{"formula": "Sr2P2Se6", "sg": "P21/c", "xc": "r2SCAN", "formation energy [eV per atom]": -1.14}
{"formula": "BiOS", "sg": "No. 64", "xc": "r²SCAN+rVV10", "formation energy [eV per atom]": -0.89}
{"formula": "Cu(NH3)Cl", "sg": "I213", "xc": "r2SCAN", "formation energy [eV per atom]": -0.51}
{"formula": "ordered MoSe0.5S1.5", "sg": "No. 156", "xc": "r²SCAN+rVV10", "formation energy [eV per atom]": -0.93}
{"formula": "BaSrMgWO6", "sg": "No. 216", "xc": "r²SCAN+rVV10", "formation energy [eV per atom]": -3.07}
{"formula": "TlNbS2", "sg": "No. 187", "xc": "r2SCAN", "formation energy [eV per atom]": -1.05}
{"formula": "MgMn6Ge6", "sg": "No. 65", "xc": "r2SCAN", "formation energy [eV per atom]": -0.13}
{"formula": "K2Zn3SiAs4", "sg": "No. 72", "xc": "r2SCAN", "formation energy [eV per atom]": -0.47}
{"formula": "Sb3Te2Se2", "sg": "No. 12", "xc": "r²SCAN+rVV10", "formation energy [eV per atom]": -0.13}
{"formula": "Ba2MgH6", "sg": "No. 164", "xc": "HSE06", "formation energy [eV per atom]": -0.52}
{"formula": "Ca2BiO4", "sg": "No. 55", "xc": "r²SCAN+rVV10", "formation energy [eV per atom]": -2.39}
{"formula": "Ho3Pt7Ge4", "sg": "No. 12", "xc": "r2SCAN", "formation energy [eV per atom]": -1.02}
{"formula": "BiPtSe", "sg": "No. 198", "xc": "r2SCAN", "formation energy [eV per atom]": -0.39}
{"formula": "Rb2HgSnSe4", "sg": "No. 121", "xc": "r²SCAN+rVV10", "formation energy [eV per atom]": -0.89}
{"formula": "CaZnSiO4·H2O", "sg": "No. 9", "xc": "r²SCAN+rVV10", "formation energy [eV per atom]": -2.33}
{"formula": "PrRuSn", "sg": "No. 62", "xc": "r2SCAN", "formation energy [eV per atom]": -0.55}
{"formula": "La2ZrO5", "sg": "No. 62", "xc": "r2SCAN", "formation energy [eV per atom]": -3.74}
{"formula": "Pd4BiAs3", "sg": "No. 44", "xc": "r²SCAN+rVV10", "formation energy [eV per atom]": -0.32}
{"formula": "NaCr3O8", "sg": "C2/m", "xc": "r²SCAN+U", "formation energy [eV per atom]": -1.92}
{"formula": "MgInAlS4", "sg": "No. 156", "xc": "r²SCAN+rVV10", "formation energy [eV per atom]": -1.18}
{"formula": "Al4GeSb2Te", "sg": "I-42m", "xc": "r²SCAN+rVV10", "formation energy [eV per atom]": -0.24}
{"formula": "La3Ni2In7", "sg": "No. 65", "xc": "r2SCAN", "formation energy [eV per atom]": -0.54}
{"formula": "MnFeGa", "sg": "No. 129", "xc": "r2SCAN", "formation energy [eV per atom]": -0.12}
{"formula": "YCuSi", "sg": "No. 194", "xc": "PBEsol", "formation energy [eV per atom]": -0.73}